Computed values

formula & symmetry & case & method & distance from the Ni atom to its nearest neighbour, P (charge -1) [Å] & displacement of the Ni atom from the lattice site (charge -1) [Å] & distance from the Ni atom to its nearest neighbour, P (charge -2) [Å] & displacement of the Ni atom from the lattice site (charge -2) [Å] \\
\hline
InAlP$_2$ & P$\bar{4}$m2 & nickel at the indium position & r²SCAN & 2.33 & 0.12 & 2.29 & 0.01 \\